Simulation summary

β-silicon nitride, vacancy–Hf defect pair (V_N–Hf_Si), charge -2, spin 1/2, on the N site with 3 Si at a mean 1.74 Å, about Cs symmetry, nucleus: Si with 4 N at 1.68 to 1.75 Å, 3.29 Å from the atom with the most spin
functional: HSE06
remark: the isotropic part lacks core polarization
smallest-magnitude principal value of the ²⁹Si hyperfine tensor: -37.8 MHz
middle principal silicon-29 HFC value by magnitude: -38.1 MHz
largest-magnitude principal value of the ²⁹Si hyperfine tensor: -43.3 MHz

4H-silicon carbide, Cl–B defect pair (Cl_C–B_C), 4H polytype, charge -1, spin 1/2, on the hexagonal site of C and the quasi-cubic site of C, about C1 symmetry, nucleus: Si with 3 C at 1.83 to 1.84 Å, 1 Cl at 2.45 Å and 3 Si at 2.64 to 2.65 Å, with the most spin
functional: HSE06
remark: the isotropic part lacks core polarization
smallest-magnitude principal value of the ²⁹Si hyperfine tensor: -91.9 MHz
middle principal silicon-29 HFC value by magnitude: -91.9 MHz
largest-magnitude principal value of the ²⁹Si hyperfine tensor: -226 MHz

silicon (Si), Cr–In defect pair (Cr_i–In_Si), charge 0, spin 5/2, about C3v symmetry, nucleus: Si with 4 Si at 2.32 to 2.42 Å and 1 Cr at 2.50 Å, 2.5 Å from the atom with the most spin, mean of 3 alike
functional: HSE06
remark: the isotropic part lacks core polarization
smallest-magnitude principal value of the ²⁹Si hyperfine tensor: 7.59 MHz
middle principal silicon-29 HFC value by magnitude: 8.81 MHz
largest-magnitude principal value of the ²⁹Si hyperfine tensor: 10.0 MHz